| compound | space group | functional | absorption of a small sphere in water (400 to 700 nm) [μm²/μm³] | absorption of a small sphere in water (700 to 1350 nm) [μm²/μm³] |
|---|---|---|---|---|
| HfNi5As | P4/mmm | r2SCAN meta-GGA | 12 | 3.2 |